Computed values

Crystal, Case, Theory, Remark, Result
amorphous indium gallium zinc oxide with an atomic ratio of In:Ga:Zn = 4:1:1, "In atom (neighbours O at 2.03, 2.09, 2.10, 2.20 and 2.27 Å; nearest metal Zn at 3.08 Å; 2.49 Å from the defect) at interstitial H (charge +1; as a hydroxyl; nearest metals In at 2.5 Å, In at 2.5 Å, In at 2.8 Å, In at 3.0 Å and In at 3.3 Å)", LAK ΔSCF on r2SCAN geometries, "not checked against measurements; a learned potential made the glass; without the cell's charged background, about 0.2 eV higher per unit of positive charge", In 3d core-level shift (CLS) from the mean In binding energy in the pristine film 0.31 eV
amorphous In-Ga-O with In:Ga = 1:1, metal with a share of the trapped electrons at an O vacancy holding one H (charge -1; with two electrons trapped on metals), r2SCAN ΔSCF, "not checked against measurements; a learned potential made the glass; without the cell's charged background, about 0.2 eV higher per unit of positive charge; some sites may ionize in a larger cell; some sites aren't minima in HSE06; some sites include a lasting rearrangement of the glass; most sites are probably less stable than at charge +1", "min. ΔBE(In 3d) (36 In sites, vs. mean In BE of the defect-free film) -1.08 eV; XPS binding-energy shift of In 3d from the indium average in the defect-free film (highest value among 36 sites where the probed atom is In) 0.20 eV; average In 3d binding energy shift of the 3 In atoms coordinated by 2 O, with respect to the In average in the defect-free film -0.66 eV; average In 3d binding energy shift of the 9 In atoms coordinated by 3 O, with respect to the In average in the defect-free film -0.29 eV; average In 3d binding energy shift of the 13 In atoms coordinated by 4 O, with respect to the In average in the defect-free film -0.52 eV; average In 3d binding energy shift of the 8 In atoms coordinated by 5 O, with respect to the In average in the defect-free film -0.52 eV"
amorphous In-Zn-O with In:Zn = 5:1, "In atom (with a share of the trapped electrons; neighbours O at 2.19, 2.25, 2.26 and 2.29 Å; nearest metal In at 2.95 Å; 4.56 Å from the defect) at an O vacancy holding one H (charge -1; as H on metal; the missing O was bonded to 3 In; nearest metals In at 1.8 Å, In at 2.1 Å, In at 2.4 Å, In at 3.4 Å and In at 3.6 Å)", LAK ΔSCF on r2SCAN geometries, "not checked against measurements; a learned potential made the glass; it may ionize in a larger cell; metals trap two of the electrons, and in HSE06 such forms are almost never as stable as charge +1; without the cell's charged background, about 0.2 eV higher per unit of positive charge", In 3d core-level shift (CLS) from the mean In binding energy in the pristine film -0.51 eV
a-In2O3, metal atom (of those within 4 Å) whose 1s level changes most at an O vacancy (charge +2), HSE06 ΔSCF on r2SCAN geometries, "not checked against measurements; a learned potential made the glass; without the cell's charged background, about 0.2 eV higher per unit of positive charge; some sites aren't minima in HSE06; some sites include a lasting rearrangement of the glass", "average In 3d binding energy shift for 29 sites occupied by In, with respect to the In average in the defect-free film 0.39 eV; min. ΔBE(In 3d) (29 In sites, vs. mean In BE of the defect-free film) -0.17 eV; XPS binding-energy shift of In 3d from the indium average in the defect-free film (highest value among 29 sites where the probed atom is In) 0.90 eV; average In 3d binding energy shift of the 6 In atoms coordinated by 4 O, with respect to the In average in the defect-free film 0.48 eV; average In 3d binding energy shift of the 21 In atoms coordinated by 5 O, with respect to the In average in the defect-free film 0.36 eV"